Cs2RuO4 (space group Pnma), bands: r2scan, kelvin: 600 by r2SCAN+DMFT on the frontier bands at 600 K, paramagnetic → paramagnetic DMFT energy gap in a low-energy model of the frontier bands 4.73 eV, long-lived local moment along one axis from paramagnetic DMFT on the frontier bands 2 Bohr magnetons
Ruddlesden–Popper Sr3V2O7 (space group #139), u: 3.8, j: 0.52, bands: r2scan, kelvin: 600 by r2SCAN+DMFT on the frontier bands at 600 K with U = 3.8 eV and J = 0.52 eV, paramagnetic → paramagnetic DMFT energy gap in a low-energy model of the frontier bands 0.0 eV, long-lived local moment along one axis from paramagnetic DMFT on the frontier bands 0.8 Bohr magnetons
tetragonal Mg2RuO4 (space group #91), bands: r2scan, kelvin: 600 by r2SCAN+DMFT on the frontier bands at 600 K, paramagnetic → paramagnetic DMFT energy gap in a low-energy model of the frontier bands 1.6 eV, long-lived local moment along one axis from paramagnetic DMFT on the frontier bands 2 Bohr magnetons
Ca2ScRuO6 (space group P21/c), bands: r2scan, kelvin: 600 by r2SCAN+DMFT on the frontier bands at 600 K, paramagnetic → paramagnetic DMFT energy gap in a low-energy model of the frontier bands 2.6 eV, long-lived local moment along one axis from paramagnetic DMFT on the frontier bands 3 Bohr magnetons